Simulation summary

GGA-PBEsol predicts that Ta₂CaSr₃O₉ [P3̄m1] has a calculated band gap of 3.41 eV.